Within r2SCAN+rVV10, a w-AlN(0001) parallel-plate capacitor (VN(001) plates, shorted, V = 0) (8 cation planes thick, rock-salt VN strained to fit the film, abrupt single-domain model, at the interface that the polarization points toward) (remark: not checked against measurements; the electrode is strained by up to 7.3%; an electrode reconstructed) is found to have an interfacial Al–N contact density (Al in the film, N in the electrode) of 10.3 per nm², a length of the shortest contact between aluminum in the film and nitrogen in the electrode of 1.89 angstrom, a mean interfacial bond length between film Al and electrode N of 1.92 angstrom, an interfacial Al–V contact density (Al in the film, V in the electrode) of 22.3 per nm², a length of the shortest contact between aluminum in the film and vanadium in the electrode of 2.90 angstrom and a mean interfacial bond length between film Al and electrode V of 3.09 angstrom.